Computed values

DFT-r2SCAN gives a Zn atom (bonded to 4 O; 3.20 Å from the defect) at an O vacancy (charge +2; the missing O was bonded to 1 In, 1 Ga and 1 Zn; nearest metals Zn at 1.7 Å, In at 2.1 Å, Ga at 2.9 Å, Zn at 3.2 Å and Zn at 3.5 Å) in a-InGaZnO₄ model prepared by cooling at 270 K/ps (remark: such values missed their lab check; a learned potential made the glass; includes a lasting rearrangement of the glass) a ⁶⁷Zn quadrupolar coupling constant C_Q of -25.3 MHz and a quadrupolar asymmetry of 0.57.
DFT-HSE06 gives an O vacancy with added S near the interface of amorphous SiO2 on amorphous InGaZnO4 (model 2) (0.5 Å into the amorphous InGaZnO4 from interface 1) (remark: one site in one model) a total spin magnetization in charge state +2 of 0.00 Bohr magnetons, a distance from the S atom to its nearest bonded neighbor, O, in the +2 charge state of 1.683 angstrom and an IAO charge of the S atom, charge state +2 of 0.14 e.
PBE0-D3(BJ)//ωB97X-D3(BJ) predicts that gaseous NbMe2 (name: dimethylniobium) (remark: not checked against measurements; a ground state's spin is unsure) has an adiabatic electron affinity EA_ad of 0.65 eV and an anion VDE of 0.82 eV.
TASK on r2SCAN geometries gives P42/mnm SnO₂ with [H_O] = 1.7×10²¹ cm⁻³ (3.12% of O sites) (non-SOC calculation, ordered array of neutral impurities, host at its undoped r2SCAN lattice constants) (remark: the same calculation in HSE06 missed its lab check) a calculated dopant-induced band-gap change ΔEg between host-derived band edges of 0.340 eV.
DFT-r2SCAN predicts that an unsupported (110) film with a thickness of 0.61 nm, made of AlNi in Pm3̄m, cubic (3 layers of atoms, upper face decorated with ordered nitrogen adatoms at an areal density of 8.6 nm⁻²) (remark: the adsorbed layer is unstable against desorbing as molecules) has an adsorbate height h_N measured from the film's topmost atom of 0.60 angstrom, a closest contact distance from adsorbed nitrogen to any aluminum atom of 1.78 angstrom and a closest contact distance from adsorbed nitrogen to any nickel atom of 1.79 angstrom.
B2GP-PLYP-D3(BJ)//ωB97X-D3(BJ) predicts that the gas-phase ion-pair formation e⁻ + SiH2(OEt) → SiH2⁻ + OEt⁺ (rearranged) + e⁻ (remark: not checked against measurements) has a reaction threshold energy from thermochemistry at 0 K of 9.07 eV.
transition-state theory on HSE06-D3(BJ)//r2SCAN+rVV10 gives the reaction O-[C4H12NSi]* + Ru(EtCp)(dmpd) → O-Ru(EtCp)* + [C4H12NSi]dmpd (Ru(EtCp)(dmpd) = (2,4-dimethylpentadienyl)(ethylcyclopentadienyl)ruthenium) at a full inhibitor layer of bis(dimethylamino)dimethylsilane (bound by SiMe2(NMe2)2 + H* → SiC4H12N* + C2H7N; 0.7 per nm²) on methylated a-SiO₂ (SiOCH model) with 2.8 Si-CH₃ and 1.4 OH per nm² (in-plane cell area 1.45 nm², pressure of the gas 10 Pa) (remark: not checked against measurements; a higher saddle may lie on the way; one patch of a glass that a learned potential made; the slab may have a lower form; with estimated vibrations) a log10 of the site-normalized net reaction rate in s⁻¹ at 150 °C, with competing channels neglected of -33.6, a log10 of the site-normalized net reaction rate in s⁻¹ at 250 °C, with competing channels neglected of -27.4 and a log10 of the site-normalized net reaction rate in s⁻¹ at 350 °C, with competing channels neglected of -23.2.
DFT-PBEsol predicts that AlRu in Pm3̄m, cubic (under uniaxial tension along [100], all other stress components relaxed) (remark: the same calculation in r2SCAN missed its lab check) has an ideal tensile strength σ_ideal at the first Cauchy stress maximum of 23.4 GPa.
r2SCAN+rVV10//rev-vdW-DF2 gives the surface step Ru(CH₃)Cl(CO)₃* + H* → RuCl(CO)₃* + CH₄* on the (0001) face of ruthenium (remark: the same calculation in rev-vdW-DF2 missed its lab check; a much lower path may exist) an activation energy relative to the separately adsorbed reactants of 1.34 eV.
ωB97M-V/SMD//B3LYP-D4 with 12 explicit outer waters plus a DLPNO-CCSD(T) correction found without them predicts that the aqueous ligand substitution [NbO(OH)₃(H₂O)₂] + NH₃ → [NbO(NH₃)(OH)₃(H₂O)] + H₂O (remark: not checked against measurements, and ωB97M-V/SMD's mean absolute error on binding constants is 1.8 log units) has a log_10 K (25 °C) of 2.8.
r2SCAN+rVV10 predicts that the band of the bend of CH bonded to two C (mixed with the C-C stretch of CH bonded to two C; skeletal bend at C bonded to two C and N; the 2nd highest in wavenumber of 9 such; one mode per cell) at the reacting site after the step OH* + aniline → NHPh* + H2O on hydroxylated monoclinic HfO2(-111), with 2.3 terminal OH and 2.3 bridging OH per nm² (1.3 nm² cell) (remark: the product may have lower forms) has a portion of the band attributable to the stated motion of 46 %.
LAK predicts that AlZr₅Sb₃ in P6₃/mcm, hexagonal (DFT-r2SCAN optimised crystal structure) has a mean Fermi velocity vF of 3.44 ×10⁵ m/s.
CCSD(T)//PBE0-D3(BJ) gives the gas-phase reaction Ga(OtBu) → Ga(OH) + Me2C=CH2 (remark: not checked against measurements) a ΔH_298K for the reaction of 58.4 kJ/mol.
optB88-vdW//rev-vdW-DF2 predicts that the reaction SiFI2* → SiI2* + F* on Si-terminated tetragonal WSi2(112) (remark: not checked against measurements; the surface itself rearranges; a pose with a barely broken bond is lower) has a reaction energy with each species adsorbed separately of -0.38 eV.
B3LYP-D4/C-PCM with no outer waters predicts that [Ru(CN)(H₂O)₅]²⁺ in aqueous solution (octahedral, doublet, ligand bound by 1 C; ligand, in any protonation state: cyanide) has a length of the ruthenium–carbon bond to the ligand of 1.971 angstrom, a r_min(Ru–O_water) of 2.031 angstrom and a longest Ru–OH2 bond length of 2.182 angstrom.
r2SCAN+rVV10//rev-vdW-DF2 gives the reaction CCHCHCCHC* → CHCCHCHC* + C* on Rh(111) precovered with 4.0 CO per nm² (A = 1.01 nm²) (remark: the same calculation in rev-vdW-DF2 missed its lab check on clean surfaces' barriers; the slab's lower magnetic state isn't used) an energy barrier for the surface reaction from the adsorbed initial state of 1.47 eV, a transition-state energy relative to the separately adsorbed products of 1.27 eV and a change in transition-state energy from the clean surface, with both energies relative to the gas of 0.13 eV.
r2SCAN+rVV10 gives Pt(acac)2 adsorbed on bare Cu(111) (coverage 0.67 per nm², intact) (remark: this method missed its lab check) an adsorption energy E_ads (negative = exothermic) of -2.08 eV.
HSE06-D3(BJ)//r2SCAN+rVV10 gives the reaction In* + 3 F* + Sn(acac)2(g) → In vacancy + InF2(acac)(g) + SnF(acac)(g) at a top In atom (originally bonded to 3 O and 3 F) on surface-fluorinated bixbyite In₂O₃(111) (F coverage: 3.4 atoms/nm²) (cell area 1.78 nm²) (remark: r2SCAN+rVV10 missed its lab check on which materials etch) an energy of the overall reaction per atom removed of 4.99 eV.
rev-vdW-DF2 gives one Cs atom on free-standing pristine monolayer 1H-TaS2 (remark: the same calculation in r2SCAN+rVV10 missed its lab check) an E_ads at the most favorable site, referenced to the isolated atom, positive for binding of 3.61 eV, an energy at the penetration transition state, referenced to the free atom of 8.52 eV, a relative energy of the deepest site (zero: Cs atom in its bulk) of -2.90 eV and an E_f of the penetration transition state (μ_Cs = bulk Cs) of 9.24 eV.
scalar-relativistic r2SCAN predicts that a single gas-phase pair of neutral Li and N atoms (lowest state found, classical two-body scattering using the repulsive portion of V(R), COM collision energy) (remark: not checked against measurements) has a momentum-transfer cross section at 100 eV of 0.744 Å², a momentum-transfer cross section at 300 eV of 0.332 Å², a momentum-transfer cross section at 1000 eV of 0.112 Å² and a momentum-transfer cross section at 3000 eV of 0.0306 Å².
PBE0-D3(BJ)//ωB97X-D3(BJ) gives the gas-phase dissociative electron attachment e⁻ + Mo(SiH3)F5 → Mo(SiH3)F4⁻ + F (remark: not checked against measurements) a reaction threshold energy from thermochemistry at 0 K of 0.24 eV.
r2SCAN on HSE06 geometries gives a germanium-on-nitrogen substitution (Ge_{N}) in beta-Si₃N₄ (charge -2, spin 1/2, on the N site with 3 Si at a mean 1.74 Å, about Cs symmetry, nucleus: N with 3 Si at 1.67 to 1.83 Å, 1.83 Å from the atom with the most spin, mean of 2 alike) (remark: this charge is never the stable one) a ¹⁴N NQCC of -1.78 MHz and a local spin population from Voronoi analysis of 0.101 electrons.
ωB97M-V//r2SCAN+rVV10 gives the reaction AsH3(g) + H* → AsH2* + H2(g) (exchange with a surface group; the two bonds swap partners) at a surface Si atom on H-passivated Si(001)-(2×1) (surface supercell of 2.36 nm²) (remark: not checked against measurements) an E_ads before reaction (negative = bound) of -0.28 eV, an energy of the separated products relative to the separated reactants of -0.36 eV, a reaction energy to the adsorbed product state, referenced to the separated reactants, before desorption of -0.39 eV and an E_des of the gaseous product of 0.03 eV.
ωB97M-V//ωB97X-D3(BJ) gives the gas-phase dissociative ionization e⁻ + AsH2(NEt2) → AsH2⁺ + NEt2 + 2 e⁻ (remark: not checked against measurements) a reaction threshold energy from thermochemistry at 0 K of 11.49 eV.
ωB97M-V//ωB97X-D3(BJ) predicts that dissociative ionization of gaseous RuI₂(CO)₄ into RuI(CO)₄ + I⁺ + 2 e⁻ by electron impact (remark: not checked against measurements; includes a large, rough spin-orbit shift) has a reaction threshold energy from thermochemistry at 0 K of 12.49 eV.
DD-PBE0 on HSE06 geometries predicts that a native zirconium interstitial (Zrᵢ) in m-ZrO₂ (charge -1, spin 1/2, about C1 symmetry, nucleus: Zr with 7 O at 2.04 to 2.29 Å, 3.37 Å from the atom with the most spin) (remark: hardly checked against measurements for such a metal; much of the isotropic part may be the PAW potential's error; the isotropic part is numerically unsure by about 3 MHz; the orbital term is left out, and may be large; the isotropic part lacks core polarization) has a ⁹¹Zr Fermi contact term A_iso of -10.7 MHz.
ωB97M-V//ωB97X-D3(BJ) predicts that gaseous MnO(OH)⁻ (anion of: hydroxooxomanganese) has a ground-state spin multiplicity (2S + 1) of 6.
transition-state theory on rev-vdW-DF2//r2SCAN+rVV10 predicts that the reaction MoOCl4 → MoOCl3* + Cl* at a full inhibitor layer of trimethoxy(propyl)silane (bound by Si(nPr)(OMe)3 → SiC5H13O2* + CH2O* + ½ H2; 2.0 per nm²) on pristine Mo(110) (in-plane cell area 1.54 nm², pressure of the gas 10 Pa) (remark: not checked against measurements; an unconfirmed saddle; the inhibitors move aside, over an unknown barrier; with estimated vibrations) has an Ea(from adsorbed state, 400 °C) in the Arrhenius rate law of 0.20 eV, a log k (base 10, k in s⁻¹) for the surface reaction from the adsorbed state at 400 °C of 11.7, a log10 of the backward rate constant (s⁻¹) at 400 °C of 12.1 and a log10 of the site-normalised forward rate (s⁻¹) at 400 °C, reverse step neglected of 4.1.
PBE0-D3(BJ) gives the gas-phase reaction HfBr4 → HfBr3 + Br (remark: not checked against measurements) a ΔH_298K of reaction of 430.9 kJ/mol and an entropy change on reaction at a temperature of 298 K and a pressure of 1 bar of 148 J/(mol K).
TASK gives V_Si near the 4H-SiC/SiO₂ interface, SiO₂ on both polar faces (3.2 Å from the SiO₂/4H-SiC(0001) Si-face interface (interface 1), on the 4H-SiC side) (remark: one site in one model; shallow levels aren't counted; the defect moves or rebonds away from this site) a q(EF = E_VBM), 4H-SiC of 2 e and a q at EF = E_CBM (4H-SiC) of -4 e.
scalar-relativistic LDA gives a single gas-phase pair of neutral Ru and Ag atoms (lowest-energy state found, with respect to the isolated atoms) (remark: not checked against measurements) an interaction energy at a separation of 0.8 Å of 560.8 eV, an interaction energy at a separation of 0.9 Å of 333.1 eV, an interaction energy at a separation of 1 Å of 204.6 eV, an interaction energy at a separation of 1.1 Å of 128.9 eV, an interaction energy at a separation of 1.2 Å of 82.16 eV and an interaction energy at a separation of 1.3 Å of 52.19 eV.
r2SCAN on r2SCAN+rVV10 geometries predicts that a C atom (bonded to H, N and C, and to Ir of the surface; one of 2 alike) of intact adsorbed pyridine on bare Ir(111) surface (surface coverage 0.98 nm⁻²) has a Bader effective charge of carbon in the ground state of 0.33 e, a final-state Bader charge of C, including the core-hole charge of -0.78 e and an adsorbate Bader electron gain in the core-hole state (overstates charge transfer) of 0.86.